amorphous InGaZnO4 (cooled at 3 K/ps), O atom (bonded to 1 In and 2 Ga at 1.86 to 2.11 Å), defect-free, quenched sample 7 by HSE06 on r2SCAN geometries (remark: such values missed their lab check; a learned potential made the glass) → C_Q(¹⁷O) 6.08 MHz